Calculated properties

## rutile SnO$_{2}$ (P4$_{2}$/mnm), $\mathrm{C_{O}}$, charge -1, C2v symmetry, local vibrational mode: the only one, mainly a stretch of Sn-C
r2SCAN results
remark: its lab check passed, but had no case like this
harmonic isotopic shift Δν relative to ¹²C on ¹³C labeling of the defect's C atom: -31.8 cm^-1

## [Cu(C$_{5}$H$_{7}$O$_{2}$)$_{2}$]⁻ in aqueous solution, distorted trigonal planar, singlet, ligand bound by 1 C and 2 carbonyl O; ligand, in any protonation state: acetylacetonate
B3LYP-D4/C-PCM with no outer waters results
highest normal-mode frequency (harmonic): 3206 cm^-1

## a Ga vacancy near the interface of SiO2 on the polar faces of GaN, 3.3 Å into the GaN from interface 1, the Ga face, (0001), of GaN against SiO2, at a site bonded to 4 N
TASK results
remark: one site in one model; shallow levels aren't counted; the defect moves or rebonds away from this site
equilibrium trap charge state with the Fermi level at E$_{v}$ of GaN: 3 e
stable charge state at the CBM of GaN: -3 e

## amorphous ternary oxide containing gallium and zinc in a mole ratio of 1 to 2, Ga atom (bonded to 4 O; 3.87 Å from the defect) at an O vacancy (charge +2; the missing O was bonded to 1 Ga and 2 Zn; nearest metals Zn at 1.9 Å, Ga at 2.2 Å, Zn at 2.6 Å, Ga at 3.2 Å and Ga at 3.9 Å)
r2SCAN results
remark: not checked against measurements; a learned potential made the glass; includes a lasting rearrangement of the glass; without the cell's charged background, about 0.2 eV higher per unit of positive charge; with the core hole its sign may differ
Ga 1s BE shift (initial state only) vs. mean Ga BE of the defect-free film: 0.79 eV
initial-state Ga 1s core-level shift (CLS) from the same atom's binding energy in the pristine structure: 0.50 eV

## N on Si's site with added H near the interface of pseudomorphic Si0.5Ge0.5 on Si(001), 3.1 Å into the Si from interface 1
r2SCAN results
remark: one site in one model; shallow levels aren't counted
charge state stable throughout the band gap of Si$_{0.5}$Ge$_{0.5}$: 0.00 e

## the aqueous oxidation of the Si-Ge bond of Si(GeH3)(OH)2-GeH3 (a cluster model of SiGe) by H2SO5, 3 further explicit waters, etchant at 1 mol/L, its parts already together, multistep oxidation
ωB97M-V/SMD//B3LYP-D4 results
remark: this method missed its lab check
relative Gibbs energy of the pre-reactive complex (25 °C, separated reactants as zero): 11.5 kJ/mol
first transition-state free energy with respect to infinitely separated reactants (silicon–oxygen bond formation and hydrogen transfer, 25 °C): 54.8 kJ/mol
G$_{rel}$ of the intermediate (adduct, 25 °C, separated reactants as reference): 46.0 kJ/mol
Gibbs free energy of TS2 relative to separated reactants (Ge–O formation, Si–Ge cleavage, O–O cleavage and 2 H transfers, 25 °C): 78.9 kJ/mol
ΔG(separated reactants → product complex) at 25 °C: -472.1 kJ/mol

## zincblende GaAs, $\mathrm{V_{Ga}}$–$\mathrm{H_{i}}$, global-minimum configuration found for each charge state
r2SCAN results
relaxation volume in charge state -1 with the Fermi level at the valence band maximum: -7.5 Å³
relaxation volume for q = -1, E$_{F}$ at the CBM: -25.3 Å³
min. slope of formation energy vs. (001) biaxial tensile strain across orientational variants of the defect, q = -1, E$_{F}$ = VBM: 14 meV/%
maximum dE_f/dε over defect orientations for biaxial tensile strain in the (001) plane, q = -1, E$_{F}$ at the VBM: 51 meV/%
lowest slope of formation energy vs. tensile strain among defect orientations, uniaxial stress along [110], charge -1, Fermi level at the valence band maximum: -9 meV/%
maximum strain derivative of the defect formation energy over orientations, uniaxial tension along [110], charge state -1, Fermi level at the VBM: 41 meV/%

## ZnO (P63mc), N on O's site at the perfect basal screw dislocation, Burgers vector 1/3⟨11-20⟩, line along ⟨11-20⟩, core structure: shuffle set, in the middle of a six-membered ring, one defect per 12.9 Å of line
HSE06 on r2SCAN geometries results
remark: not checked against measurements
thermodynamically stable defect charge state at the core, midgap Fermi level: 0.00 e
most stable charge state in the bulk with the Fermi level at mid-gap: 0.00 e
ε(+2/0) − E$_{VBM}$,bulk at the core: 1.08 eV
ε(0/-1) − E$_{VBM}$,bulk at the core: 1.82 eV
charge transition level ε(+1/0) in the bulk, relative to the VBM: 0.00 eV
charge transition level ε(0/-1) in the bulk, relative to the VBM: 1.37 eV

## one CO molecule on free-standing monolayer h-BN with a triangular 16-atom hole (ten B and six N) whose 12 rim atoms are replaced by O, the relaxed defect's faces differ, one named the top side
rev-vdW-DF2 on r2SCAN+rVV10 geometries results
remark: r2SCAN+rVV10 missed its lab check on the few such cases measured
upper-side physisorption energy E$_{ads}$, negative for binding: -0.120 eV

## gaseous Co(NO), name: nitrosylcobalt
binary-encounter-Bethe (BEB) theory on G0W0 levels//ωB97X-D3(BJ) results
remark: not checked against measurements; a ground state's spin is unsure; spin-contaminated; lacks the spin-orbit correction
peak total electron-impact ionisation cross-section: 7.96 Å²
E(σ$_{max}$) for electron-impact ionization: 97 eV

## wurtzite AlN (P63mc), Pd on Al's site, charge 0, spin 3/2, about C3v symmetry, nucleus: Al with 4 N at 1.88 to 1.89 Å, 3.11 Å from the atom with the most spin, mean of 3 alike
r2SCAN on HSE06 geometries results
²⁷Al nuclear quadrupole coupling constant (NQCC): 2.14 MHz
site spin magnetisation (Voronoi-cell integration): 0.006 electrons

## Si$_{2}$H$_{6}$ adsorbed on the clean Pd(111) surface, coverage 0.95 per nm², reacted: split into 2 × SiH (on Pd) and 4 × H (on Pd), 4 Si-H and 1 Si-Si bonds opened
vdW-DF2 results
shortest bond from adsorbate Si to surface Pd: 2.27 Å